r²SCAN+rVV10 run on surface-fluorinated α-Al₂O₃(0001), 15.3 F nm⁻², ligand transfer F* + GaCl3 → Cl* + GaFCl2, which hands Cl to a top Al atom (originally bonded to 3 O and 3 F), 1.37 nm² slab cell (remark: a surface atom is also pulled from its site; the product has a lower form) finished: length of the new Cl-Al bond in the product = 2.05 Å